DFT results

InGaZnO4 in a low-density amorphous state at 5.53 g/cm³, O atom (bonded to 1 In, 1 Ga and 1 Zn at 1.79 to 2.08 Å), quenched sample no. 6, free of defects | HSE06 on r2SCAN geometries (remark: such values missed their lab check; a learned potential made the glass) | nuclear quadrupole coupling constant C_Q of ¹⁷O: 5.48 MHz